{"compound": "H at an interstitial site in amorphous In-Si oxide (In:Si = 5:1 at. ratio)", "system": "155-atom sample no. 4, Fermi level at the conduction band minimum, against ½H2", "method": "DD-PBE0", "remark": "a learned potential made the glass; not checked against measurements; includes a lasting rearrangement of the glass", "formation energy at the most stable site (charge -1, as a hydroxyl beside two trapped electrons) [eV]": -0.35}